Calculated properties

When the (1 0 0) Rb3O4F surface (space group I4/mmm) (4.0 Å film) is calculated with r²SCAN+D3(BJ), the computed electronic band gap is 0.00 eV.

We ran DFT (PBEsol) on the (10-10) surface of Mg4Au3As (space group R-3m) (6.7 Å film) and found that its mean NN distance is 2.720 Å, its distance between the top and bottom atomic planes of the slab is 5.667 Å and its minimum interatomic distance is 2.652 Å.

When ZnHgS2 (space group I-42d) is calculated with DFT (r2SCAN), the atomic volume is 22.5 Å3/atom.

We ran MS0 on a neutral magnesium-on-gold antisite (Mg(Au)) in BiAu2Mg (space group P4/mmm) (32-atom cell, from the pure elements) (remark: doubtful: it includes the strain energy of another functional's geometry) and found that its formation energy E_f is -0.12 eV.

When TiZr2HfN4 (space group P4mm) is calculated with optB88-vdW, the N(E) within ~0.2 eV of E_F is 0.375 states/eV per atom.

When a 2D slab of HfSeTe (space group P-3m1) (2 layers) is calculated with r²SCAN+D3(BJ), the mean NN distance is 2.737 Å, the z_max − z_min of the atomic positions is 9.927 Å and the avg. interlayer spacing is 6.768 Å.

When PdPtF8 (space group Imm2) is calculated with hybrid DFT (HSE06), the computed electronic band gap is 2.55 eV.

When a (001) slab of Cu3Au2 (about 15 Å thick, with Ag for the outermost Au) is calculated with DFT (r2SCAN), the N(E) within ~0.2 eV of E_F is 0.311 states/eV per atom.

When Ge substituting for Co in B2 CoAl (space group Pm-3m) (1 in 16) is calculated with DFT (PBEsol), the N(E) within ~0.4 eV of E_F is 0.545 states/eV per atom, the near-E_F spin polarization is 2.53 %, the total magnetization of the cell is 0.957 μ_B and the largest atomic spin magnetic moment is 0.111 μ_B.

We ran DFT (r2SCAN) on Si substituting for As in CaCu2As2 (space group P-3m1) (1 in 18) and found that its unit cell dimension a is 4.022 Å, its unit-cell edge length c is 6.817 Å, its average distance from the dopant site to its 4 nearest neighbors is 2.331 Å and its volume change per atom is -0.045 %.

When the (1 0 0) Nb2ZrN surface (space group P4/nmm) (9.8 Å film) is calculated with DFT (r2SCAN), the N(E) within ~0.2 eV of E_F is 0.787 states/eV per atom.

We ran DFT (PBEsol) on the (1 0 0) CdZn2O3 surface (space group Cmc2_1) (10.1 Å film) and found that its computed electronic band gap is 0.92 eV.